{"formula": "La₂Co₄SbAs₃", "sg": "Amm2, #38", "xc": "DFT (LDA)", "remark": "doubtful: it includes the strain energy of another functional's geometry", "mixing energy relative to LaCo₂As₂ and LaCo₂Sb₂ in the I4/mmm structure [meV/atom]": 9.159}